compound  symmetry  case  functional  remark  result
tetragonal Sc5Ir4Pd  #123  -  PBEsol+DMFT  -  maximum PM-phase persistent d-shell moment 0.011 Bohr magnetons; largest instantaneous d-shell moment m_inst 0.728 Bohr magnetons; effective mass enhancement 1.003
trigonal Ti2VS2Se4  #156  constrained to the Nb2VS2Se4 lattice  PBEsol+DMFT  -  maximum PM-phase persistent d-shell moment 0.611 Bohr magnetons; largest instantaneous d-shell moment m_inst 1.851 Bohr magnetons; effective mass enhancement 1.533
Fe6O  P-31m  -  PBEsol+DMFT  -  maximum PM-phase persistent d-shell moment 2.225 Bohr magnetons; largest instantaneous d-shell moment m_inst 2.624 Bohr magnetons
tetragonal CrPt2Cd  #123  ε = +2.4% along [110], all other strain components zero  PBEsol+DMFT  -  maximum PM-phase persistent d-shell moment 3.623 Bohr magnetons; largest instantaneous d-shell moment m_inst 3.838 Bohr magnetons
Fe5Co2Pd  I-4m2  -  PBEsol+DMFT  doubtful: the cells may differ in a second way, such as a distortion that only some of them made, so their differences needn't come from the stated change  maximum PM-phase persistent d-shell moment 2.314 Bohr magnetons; largest instantaneous d-shell moment m_inst 2.626 Bohr magnetons
cubic MnIn12  #204  at 3 GPa  PBEsol+DMFT  -  maximum PM-phase persistent d-shell moment 3.518 Bohr magnetons; largest instantaneous d-shell moment m_inst 3.665 Bohr magnetons
monoclinic HgMnF6  #12  -  PBEsol+DMFT  -  maximum PM-phase persistent d-shell moment 2.958 Bohr magnetons; largest instantaneous d-shell moment m_inst 3.111 Bohr magnetons
cubic IrRhZnAl  #216  -  PBEsol+DMFT  -  maximum PM-phase persistent d-shell moment 0.031 Bohr magnetons; largest instantaneous d-shell moment m_inst 1.105 Bohr magnetons; effective mass enhancement 1.044
tetragonal ZrCo2Al  #123  P4/mmm configuration, 67% heteroatomic pairs  PBEsol+DMFT  -  maximum PM-phase persistent d-shell moment 0.286 Bohr magnetons; largest instantaneous d-shell moment m_inst 1.414 Bohr magnetons; effective mass enhancement 1.536
rhombohedral Ca2FeRh3  #166  -  PBEsol+DMFT  not the ground state  maximum PM-phase persistent d-shell moment 2.411 Bohr magnetons; largest instantaneous d-shell moment m_inst 2.673 Bohr magnetons
tetragonal Ta7Fe  #139  -  PBEsol+DMFT  -  maximum PM-phase persistent d-shell moment 0.275 Bohr magnetons; largest instantaneous d-shell moment m_inst 1.838 Bohr magnetons; effective mass enhancement 1.081
orthorhombic Ni8FeCo  #65  -  PBEsol+DMFT  -  maximum PM-phase persistent d-shell moment 2.406 Bohr magnetons; largest instantaneous d-shell moment m_inst 2.688 Bohr magnetons
cubic ZnNi3S4  #215  -  PBEsol+DMFT  -  maximum PM-phase persistent d-shell moment 0.186 Bohr magnetons; largest instantaneous d-shell moment m_inst 1.095 Bohr magnetons; effective mass enhancement 1.435
NbPt2Co  P4/mmm  -  PBEsol+DMFT  -  maximum PM-phase persistent d-shell moment 0.196 Bohr magnetons; largest instantaneous d-shell moment m_inst 1.716 Bohr magnetons; effective mass enhancement 1.275
tetragonal MnCoAl2  #123  -  PBEsol+DMFT  -  maximum PM-phase persistent d-shell moment 1.471 Bohr magnetons; largest instantaneous d-shell moment m_inst 2.296 Bohr magnetons; effective mass enhancement 2.680
rhombohedral HfZrVS6  #146  -  PBEsol+DMFT  -  maximum PM-phase persistent d-shell moment 1.048 Bohr magnetons; largest instantaneous d-shell moment m_inst 1.909 Bohr magnetons; effective mass enhancement 1.930
orthorhombic dichromium carbide  #58  -  PBEsol+DMFT  -  maximum PM-phase persistent d-shell moment 0.240 Bohr magnetons; largest instantaneous d-shell moment m_inst 1.931 Bohr magnetons; effective mass enhancement 1.294
rhombohedral Ir3Co4  #160  uniaxial strain ∥ [1-100]: -2%  PBEsol+DMFT  -  maximum PM-phase persistent d-shell moment 0.886 Bohr magnetons; largest instantaneous d-shell moment m_inst 1.657 Bohr magnetons; effective mass enhancement 1.950
tetragonal CrIr5As  #123  -  PBEsol+DMFT  -  maximum PM-phase persistent d-shell moment 0.684 Bohr magnetons; largest instantaneous d-shell moment m_inst 2.110 Bohr magnetons; effective mass enhancement 1.347
NbMoPtNi  Pmmm  -  PBEsol+DMFT  -  maximum PM-phase persistent d-shell moment 0.186 Bohr magnetons; largest instantaneous d-shell moment m_inst 1.774 Bohr magnetons; effective mass enhancement 1.227
Ti2AlC MAX phase  #194  uniaxial strain ∥ [1-100]: -3%  PBEsol+DMFT  -  maximum PM-phase persistent d-shell moment 0.076 Bohr magnetons; largest instantaneous d-shell moment m_inst 1.553 Bohr magnetons; effective mass enhancement 1.101
Ta2Mn3Al  Cmmm  -1.2% biaxial strain in the (001) plane  PBEsol+DMFT  -  maximum PM-phase persistent d-shell moment 0.605 Bohr magnetons; largest instantaneous d-shell moment m_inst 1.917 Bohr magnetons; effective mass enhancement 1.597
Fe9Ge  C2/m  -  PBEsol+DMFT  -  maximum PM-phase persistent d-shell moment 2.158 Bohr magnetons; largest instantaneous d-shell moment m_inst 2.506 Bohr magnetons
hexagonal MoAu5  #189  biaxially strained by +1% in the (0001) plane  PBEsol+DMFT  -  maximum PM-phase persistent d-shell moment 1.166 Bohr magnetons; largest instantaneous d-shell moment m_inst 2.213 Bohr magnetons; effective mass enhancement 1.951